{"formula": "monoclinic hafnium dioxide", "case": "Sc–Sn defect pair (ScHf–SnHf), charge 0, spin 1/2, about C1 symmetry, nucleus: O with 2 Hf at 2.02 to 2.10 Å and 1 Sc at 2.05 Å, 2.76 Å from the atom with the most spin", "xc": "PBEsol on HSE06 geometries", "isotropic hyperfine interaction with the oxygen-17 nucleus [MHz]": -4.75, "¹⁷O anisotropic hfi parameter (A∥ − a)/2 [MHz]": -9.26, "¹⁷O CQ [MHz]": 0.93, "integrated spin magnetization in the atom's Voronoi volume [electrons]": 0.060}
{"formula": "α-Al2O3", "sg": "R-3c", "case": "C on O's site next to Mg on Al's site, charge 0, spin 1/2, about C1 symmetry, nucleus: O with 3 Al at 1.82 to 2.06 Å and 1 Mg at 2.05 Å, 2.54 Å from the atom with the most spin", "xc": "DFT-HSE06", "isotropic hyperfine interaction with the oxygen-17 nucleus [MHz]": -28.3, "¹⁷O anisotropic hfi parameter (A∥ − a)/2 [MHz]": -9.28, "¹⁷O CQ [MHz]": 2.39, "ηQ": 0.28, "integrated spin magnetization in the atom's Voronoi volume [electrons]": 0.057, "l = 0 projected spin population in the atom's PAW sphere [electrons]": 0.004}
{"formula": "monoclinic ZrO2", "sg": "P21/c", "case": "Tc on Zr's site, charge -1, spin 1, about C1 symmetry, nucleus: O with 3 Zr at 2.13 to 2.25 Å and 1 Tc at 2.22 Å, 2.22 Å from the atom with the most spin", "xc": "PBEsol on HSE06 geometries", "isotropic hyperfine interaction with the oxygen-17 nucleus [MHz]": -5.68, "¹⁷O anisotropic hfi parameter (A∥ − a)/2 [MHz]": -2.08, "¹⁷O CQ [MHz]": -1.79, "integrated spin magnetization in the atom's Voronoi volume [electrons]": 0.032}
{"formula": "HfZrO4", "sg": "Pc", "case": "Mg on Hf's site next to W on Hf's site, polar orthorhombic phase, Hf and Zr in alternate (001) planes, charge -2, spin 1, about C1 symmetry, nucleus: O with 1 W at 2.02 Å and 2 Zr at 2.06 to 2.16 Å, 2.02 Å from the atom with the most spin", "xc": "r²SCAN on HSE06 geometries", "remark": "in a test radical the isotropic part was over 25% off the all-electron value", "isotropic hyperfine interaction with the oxygen-17 nucleus [MHz]": -2.43, "¹⁷O anisotropic hfi parameter (A∥ − a)/2 [MHz]": 2.53}
{"formula": "magnesia", "case": "Rh dopant on a Mg site (RhMg), charge +2, spin 1/2, about D4h symmetry, nucleus: O with 1 Rh at 1.99 Å and 5 Mg at 2.15 to 2.29 Å, 1.99 Å from the atom with the most spin, mean of 4 alike", "xc": "DFT-HSE06", "isotropic hyperfine interaction with the oxygen-17 nucleus [MHz]": -5.25, "¹⁷O anisotropic hfi parameter (A∥ − a)/2 [MHz]": -12.4, "¹⁷O CQ [MHz]": -5.33, "ηQ": 0.50, "integrated spin magnetization in the atom's Voronoi volume [electrons]": 0.065, "l = 0 projected spin population in the atom's PAW sphere [electrons]": 0.001}
{"formula": "β-gallia", "case": "Li–Zn defect pair (LiGa–ZnGa), charge 0, spin 1/2, on the Ga site with 4 O at a mean 1.84 Å and the Ga site with 4 O at a mean 1.84 Å, about C1 symmetry, nucleus: O with 2 Ga at 1.87 to 1.98 Å and 1 Li at 1.93 Å, with the most spin", "xc": "DD-PBE0 on HSE06 geometries", "isotropic hyperfine interaction with the oxygen-17 nucleus [MHz]": -80.1, "¹⁷O anisotropic hfi parameter (A∥ − a)/2 [MHz]": -105, "¹⁷O CQ [MHz]": -8.94, "integrated spin magnetization in the atom's Voronoi volume [electrons]": 0.663}
{"formula": "rutile germanium oxide", "sg": "No. 136", "case": "Au dopant on a Ge site (AuGe), charge 0, spin 1/2, about C2h symmetry, nucleus: O with 3 Ge at 1.88 to 1.90 Å, 4.34 Å from the atom with the most spin, mean of 2 alike", "xc": "DD-PBE0 on HSE06 geometries", "isotropic hyperfine interaction with the oxygen-17 nucleus [MHz]": -5.46, "¹⁷O anisotropic hfi parameter (A∥ − a)/2 [MHz]": -0.90, "¹⁷O CQ [MHz]": 8.08, "integrated spin magnetization in the atom's Voronoi volume [electrons]": 0.005}